First-principles data

orthorhombic RuPt3 (Pmmm, orthorhombic) by r2SCAN → density of states N(E) averaged over approximately E_F ± 0.2 eV 1.265 states/eV per atom, mean carrier speed at the Fermi energy 3.504 10⁵ m/s, free-carrier plasma energy averaged over all directions 6.404 eV, mean ρ_0 × λ over crystal directions 5.693 10⁻¹⁶ Ω m²
tetragonal WPt3In2 (P4/mmm, tetragonal), at the lattice parameters of WNi3In2 by PBEsol → density of states N(E) averaged over approximately E_F ± 0.2 eV 0.525 states/eV per atom